We ran DFT-HSE06 on the ordered MgS$_{0.5}$Se$_{0.5}$(010) surface (Pmmn) (10.6 Å thick film) and found that its calculated smallest valence-to-conduction band gap at the same k-point is 3.429 eV. We ran DFT-PBEsol on Sn substituting for V in Sc3VO7 (C2221) (1 in 4) and found that its substitution energy E$_{sub}$ is 4.6 eV. When a (100) film of CsCdAs (about 9 Å thick (on the ordered crystal's own axes), with Bi for the outermost As) is calculated with SCAN+rVV10, the calculated smallest valence-to-conduction band gap at the same k-point is 0.297 eV. When Mg$_{3}$IrGa$_{3}$Ge$_{2}$ (P31m) is calculated with vdW-DF2, the near-Fermi-level density of states (DOS, window half-width ≈ 0.4 eV) is 0.340 states/eV per atom. When a neutral H interstitial in MnPdP (P-62m) (27-atom cell) is calculated with DFT-PBEsol, the near-Fermi-level density of states (DOS, window half-width ≈ 0.4 eV) is 0.594 states/eV per atom, the spin polarisation of the electronic states near the Fermi level is -45.19 %, the total spin moment m$_{s}$ of the cell is 17.31 μ_B and the maximum atom-resolved spin moment is 2.075 μ_B. We ran DFT-HSE06 on V$_{3}$Ga$_{2}$ (P4/mbm) (remark: doubtful: it includes the strain energy of another functional's geometry) and found that its formation energy is -0.2 eV atom⁻¹. We ran PET-OMat-S (machine-learned potential) on RbSc$_{5}$Te$_{8}$ (C2/m) and found that its cell volume per atom is 32 Å³ per atom. We ran DFT (LDA) on the $\mathrm{Sr_{Na}}$ defect (site 2 of 2) in Na$_{2}$CdSnS$_{4}$ (I-4) (substitution level 1/8) (remark: doubtful: it includes the strain energy of another functional's geometry) and found that its substitution energy E$_{sub}$ is -1.0 eV.